Calculated properties

We ran r²SCAN+rVV10 on the reaction O-ZrI3* + NH3 → O-ZrI2(NH2)* + HI (co-reactant's ligand exchange; following O-H* + ZrI4 → O-ZrI3* + HI; the grafted Zr is bonded to one O and one OH of the surface) on (101)-oriented alpha-cristobalite SiO2 with a silanol number of 4.9 OH/nm2 (all single silanols) (1.63 nm² cell) and found that its highest occupied level of the slab (before the step, relative to vacuum) is -6.88 eV, its lowest unoccupied level of the slab (before the step, relative to vacuum) is -3.87 eV and its change in the cell's outward dipole (at the transition state, from the surface before the step) is 0.01 e Å.
We ran HSE06-D3(BJ)//r²SCAN+rVV10 with a CCSD(T) cluster correction on the etch step (*Si)Si(OH)3 + H2O(g) → *SiH + Si(OH)4(g) (H2O breaking the last Si-Si back bond; once the site has reacted with 2 H2O) on (110) surface of silicon with every outermost atom terminated by a single hydrogen atom (1.25 nm² cell) (remark: not checked against measurements; may include the relief of strain in an etched pit) and found that its reaction energy (from the separated reactants to the separated products) is -2.45 eV, its reaction energy (from the separated reactants to the adsorbed products, before desorption) is -2.86 eV and its desorption energy of the gaseous product is 0.40 eV.
We ran DFT (r2SCAN) on a freestanding 0.67 nm (0001) film of Re in P6_3/mmc, no. 194 (3 atomic layers, 300 K, current along [1-100]) (remark: not checked against measurements) and found that its ballistic conductance per width (Fermi level shifted by -0.2 eV) is 13.8 G₀/nm, its ballistic conductance per width (Fermi level shifted by -0.1 eV) is 14.8 G₀/nm, its ballistic conductance per width (Fermi level shifted by +0.1 eV) is 14.4 G₀/nm and its ballistic conductance per width (Fermi level shifted by +0.2 eV) is 13.0 G₀/nm.
When the reaction Si2H6* → SiH3SiH2* + H* on Si-terminated tetragonal WSi2(112) precovered with 4.0 N(CH3)2 per nm² (1.24 nm² cell) is calculated with harmonic transition-state theory on rev-vdW-DF2 (remark: this method missed its lab check on clean surfaces' barriers), the log10 of the forward rate constant in s⁻¹ (200 °C) is 5.0, the log10 of the forward rate constant in s⁻¹ (300 °C) is 6.1, the log10 of the forward rate constant in s⁻¹ (400 °C) is 6.8, the log10 of the backward rate constant in s⁻¹ (300 °C, per site at unit coverages) is 1.6 and the log10 of the reaction probability per collision from the gas (300 °C, if the layer doesn't block it) is -6.6.
When Ni_Al at the Σ5 (310)[001] STGB of CsCl-type IrAl (most stable site, one solute atom per 0.85 nm²) is calculated with DFT (r2SCAN), the shortest Ni-Al distance from the solute is 2.30 Å, the shortest Ni-Ir distance from the solute is 2.60 Å, the Bader charge of the Ni solute is -0.14 e, the Hirshfeld magnetic moment of the Ni solute is 0.50 μB and the Voronoi volume of the Ni solute is 14.3 Å³.
When the CuI* dissociation step to Cu* + I* on θ-phase CuAl2(001), Al termination, 21.9 Cu per nm² precoverage (1.46 nm² cell) is calculated with rev-vdW-DF2 (remark: the layer has a lower arrangement that the search missed; the barrier may be far too high, as the path may not begin at the reactant's lowest pose; the surface itself rearranges; counts from the reactant's rearranged layer; the top may be too high, as its layer is in a higher form than the reactant's; the layer is metastable), the Cu-I distance in the transition state (breaking bond) is 3.46 Å, the magnitude of the transition state's imaginary frequency (rigid slab) is 20 cm-1, the net Bader charge on the adsorbate in the transition state is -0.37 e and the zero-point correction to the forward barrier is 0.00 eV.
When C on O's site next to Zn on Al's site in alpha-Al2O3 in R-3c (charge 0, spin 1/2, about C1 symmetry, nucleus: Al with 5 O at 1.80 to 2.03 Å and 1 C at 2.00 Å, 2.0 Å from the atom with the most spin) is calculated with hybrid DFT (HSE06) (remark: this charge is never the stable one; the isotropic part lacks core polarization), the principal ²⁷Al hyperfine value (smallest in size) is 12.6 MHz, the principal ²⁷Al hyperfine value (middle in size) is 12.8 MHz and the principal ²⁷Al hyperfine value (largest in size) is 29.6 MHz.
When a Zn atom (bonded to 4 O; 3.70 Å from the defect) at an O vacancy (charge +2; the missing O was bonded to 1 Ga and 2 Zn; nearest metals Zn at 2.2 Å, Ga at 2.7 Å, Zn at 2.8 Å, Zn at 3.0 Å and Ga at 3.5 Å) in amorphous InGaZnO4 (cooled at 3 K/ps) is calculated with HSE06 on r²SCAN geometries (remark: such values missed their lab check; a learned potential made the glass; includes a lasting rearrangement of the glass), the quadrupole coupling C_Q of ⁶⁷Zn is 30.3 MHz.
When a zero-bias junction of FE Hf0.5Zr0.5O2(001) (Pca2_1) with Ta-terminated TaN(111) on both sides (8 cation planes thick, ordered alloy, rock-salt TaN strained to fit the film, abrupt single-domain model, polarization counted from cubic fluorite, with 1/2 F added for each outermost cation at its top interface, polarized toward the top interface) is calculated with LDA on r²SCAN+rVV10 geometries (remark: not checked against measurements; an electrode reconstructed), the out-of-plane electric field in the film (negative if it opposes the polarization) is -0.6 MV/cm.
We ran r²SCAN on HSE06 geometries on a Sc_Mg center in Mg1 O1 in Fm-3m, no. 225 (charge 0, spin 1/2, about D4h symmetry, nucleus: O with 6 Mg at 2.10 to 2.11 Å, 3.64 Å from the atom with the most spin, mean of 8 alike) (remark: a mean over unlike nuclei or directions; another electronic state than HSE06's; not a gapped ground state in this method) and found that its quadrupole coupling eQVzz/h of ¹⁷O is 0.09 MHz and its net spin on the atom (in its Voronoi cell) is 0.002 electrons.
We ran DD-RSH-CAM on a Pd_Hf center in ordered Hf0.5Zr0.5O2 in Cmmm, no. 65 (remark: a further charge may be stable) and found that its highest stable charge is 0.00 e and its lowest stable charge is -4 e.
We ran r²SCAN ΔSCF on HSE06 geometries on a Si atom (bonded to 4 O at 1.57 to 1.79 Å; 2.8 Å from the defect's centre; 5.0 Å into the amorphous SiO2 from the interface at the C face (000-1) of 4H-SiC) at an O vacancy (charge +2; 2.3 Å into the amorphous SiO2 from the interface at the C face (000-1) of 4H-SiC) in a stack of nitrided SiO2 on the 4H-SiC{0001} faces (remark: atoms' shifts narrowly missed their lab check; one small model of the interface; the frozen core made Si's shifts 12% too large in test molecules; includes this model's interface dipole; not converged with the cell's size) and found that its core-level Si 2p binding-energy shift (relative to the mean line inside the 4H-SiC without the defect) is 4.61 eV.
We ran ωB97M-V/SMD//B3LYP-D4 on Si(CH3)2(OH)–OSi(OH)3 + HF·H3O⁺ (aqueous Si–O cleavage, low-k OSG cluster model) (3 further explicit waters, etchant at 1 mol/L, its parts already together, direct path with no adduct) (remark: this method missed its lab check; the change with temperature is unreliable) and found that its log10 of the Eyring rate per bond in s⁻¹ (80 °C, 1 mol/L of preassociated etchant) is 0.8.
When the S_As–V_Ga center in zinc-blende GaAs in F-43m, no. 216 (net spin 2 μB at charge 0 and 1 μB at charge -1) is calculated with DD-r²SCAN (remark: the spin is unsure; from an extrapolated curve; such barriers missed their lab check, and real ones can be far lower), the classical capture barrier from the configuration-coordinate curves (electron capture at charge 0) is 1.59 eV, the Marcus capture barrier (electron capture at charge 0) is 1.74 eV, the classical capture barrier from the configuration-coordinate curves (hole capture at charge -1) is 0.03 eV and the Marcus capture barrier (hole capture at charge -1) is 0.01 eV.
We ran rev-vdW-DF2 on CH2CH2I coadsorbed with acac on Rh(111) (acac preadsorbed at 1.9 nm⁻²) (1.57 nm² cell, acac: acetylacetonate) (remark: this method missed its lab check on clean surfaces; an adsorbed state may be short-lived) and found that its formation energy (against CH4(g), HI(g) and H2(g)) is 0.72 eV.
When a lone W adatom on the Pb-alloyed Mo(110) surface, with Pb in 25% of top-layer sites is calculated with DFT (PBEsol) (remark: not checked against measurements; the adatom is metastable, as it's lower once it enters or rearranges the surface; the added element's arrangement is assumed), the hopping diffusion barrier in the easiest direction is 1.910 eV and the barrier for exchange with a surface atom is 1.721 eV.
We ran hybrid DFT (HSE06) on a vanadium-for-Y substitution in YAG (Y3Al5O12) in Ia-3d, no. 230 and found that its distance from the V atom to its nearest neighbour, O (charge -1) is 2.16 Å and its displacement of the V atom from the lattice site (charge -1) is 0.44 Å.
When Be on C's site in 4H-SiC in P63mc (4H polytype, charge +1, spin 3/2, on the quasi-cubic site of C, about C3v symmetry) is calculated with r²SCAN on HSE06 geometries (remark: this charge is never the stable one), the net spin on all the Be atoms is 0.96 electrons, the net spin on all the C atoms is 1.00 electrons and the net spin on all the Si atoms is 1.04 electrons.
We ran LAK on r²SCAN geometries on an In atom (neighbours O at 2.16, 2.20, 2.22, 2.23 and 2.26 Å; H at 2.34 Å; nearest metal Zn at 3.14 Å; 1.89 Å from the defect) at an O vacancy holding one H (charge 0; as H on metal; the missing O was bonded to 1 In, 2 Ga and 1 Zn; nearest metals Ga at 1.8 Å, In at 1.9 Å, Zn at 2.6 Å, Ga at 2.6 Å and In at 3.6 Å) in non-crystalline In–Ga–Zn oxide with [In]:[Ga]:[Zn] = 1:2:1 (remark: a learned potential made the glass; this form is never the stable one in HSE06) and found that its net s spin on the atom (in its PAW sphere) is 0.036 electrons, its net p spin on the atom (in its PAW sphere) is 0.038 electrons and its net d spin on the atom (in its PAW sphere) is 0.011 electrons.
We ran DFT (r2SCAN) on an In atom (bonded to 5 O; 3.61 Å from the defect) at an O vacancy holding two H (charge +2; as one H on metal and a hydroxyl; the missing O was bonded to 1 In, 1 Ga and 1 Zn; nearest metals Zn at 1.9 Å, Ga at 1.9 Å, In at 2.3 Å, Ga at 3.3 Å and In at 3.7 Å) in non-crystalline In–Ga–Zn oxide with [In]:[Ga]:[Zn] = 3:2:1 (remark: not checked against measurements; a learned potential made the glass; without the cell's charged background, about 0.2 eV higher per unit of positive charge; with the core hole its sign may differ) and found that its initial-state In 1s binding-energy shift (relative to its element's mean in the defect-free film) is 0.42 eV and its initial-state In 1s binding-energy shift (relative to the same atom without the defect) is 0.34 eV.
When S on O's site next to interstitial Cu in monoclinic HfO2 in P21/c (charge +2, spin 1/2, on the O site with 3 Hf at a mean 2.08 Å, about C1 symmetry, nucleus: O with 1 Cu at 1.91 Å and 3 Hf at 2.16 to 2.20 Å, 1.91 Å from the atom with the most spin) is calculated with PBEsol on HSE06 geometries, the isotropic ¹⁷O hyperfine coupling a is -40.6 MHz, the axial ¹⁷O hyperfine coupling b (A∥ = a + 2b) is -20.7 MHz, the quadrupole coupling eQVzz/h of ¹⁷O is -3.67 MHz and the net spin on the atom (in its Voronoi cell) is 0.125 electrons.
We ran r²SCAN with HSE06 band edges on a Sr_Dy center in cubic Dy2O3 (on the 8a site with 6 O neighbours at a mean 2.28 Å) (remark: this method missed its lab check) and found that its highest stable charge is 1 e and its lowest stable charge is -1 e.
When the band of the antisymmetric Si-N stretch of NH2 bonded to two Si (one mode per cell) at the reacting site after the step N-H* + MoF6 → N-MoF5* + HF on β-Si3N4(0001) surface terminated with 6.0 NH2 and 6.0 NH per nm² (1.5 nm² cell) is calculated with rev-vdW-DF2 (remark: such values missed their lab check in r2SCAN+rVV10; other bonds also changed, which the equation doesn't show; the product may have lower forms; less sure, as it couples to atoms that were held), the harmonic wavenumber is 715 cm-1.
We ran HSE06 on r²SCAN geometries on an In atom (bonded to 5 O; to 6 O without the defect; 2.64 Å from the defect) at an O vacancy holding one H (charge +1; as H on metal; the missing O was bonded to 3 In and 1 Ga; nearest metals Ga at 1.9 Å, In at 2.3 Å, In at 2.6 Å, In at 2.7 Å and Ga at 3.6 Å) in amorphous In-Ga oxide (In:Ga = 1:1) (remark: such values missed their lab check, which had only other elements; a learned potential made the glass) and found that its quadrupole coupling C_Q of ¹¹⁵In is 208 MHz.